Simulation summary

Task: estimate the revPBE+D3(BJ) result for cubic cesium tin iodide Cs2SnI6(111) (space group Fm-3m, no. 225) (slab thickness = 13.9 Å).
Answer: ionization potential 5.43 eV
When Cs2SnI6 (Fm-3m) is measured, the ionisation energy is 5.92 eV (approximate value, X-ray photoelectron spectroscopy).

Q: What does PET-OMat-S (machine-learned potential) give for the (100) surface of In2SeS (space group Pmn21) (4.1 Å film)?
A: The E_surf is 0.20 J m⁻².

Q: What does HSE06@PBE give for tetragonal SnGeO4(100) (space group P-42_1m, no. 113) (slab thickness = 4.6 Å)?
A: The ionization potential is 9.75 eV.

Q: What does GGA-PBE give for rhombohedral intermetallic PtHg2GaPb2(11-20) (space group R-3m, no. 166) (slab thickness = 4.7 Å)?
A: The vacuum work function is 3.81 eV.

Task: estimate the r²SCAN result for orthorhombic Al3AsSb2(010) (space group Imm2, no. 44) (slab thickness = 12.7 Å).
Answer: EA 4.18 eV

Task: estimate the GGA-PBEsol result for half-Heusler HfPtGe.
Answer: total (electronic + ionic) dielectric constant 20.3

Q: What does SevenNet-0 (machine-learned potential) give for Na2LiAg2F5 (space group Imm2)?
A: The ΔHf is -2.01 eV per atom.

Q: What does r2SCAN+D3(BJ) give for a N_S center (site 5 of 7) in trigonal W2Mo2S7Te (space group P3m1, no. 156) (1/21 substitution) (remark: doubtful)?
A: The energy of substitution is 1.74 eV.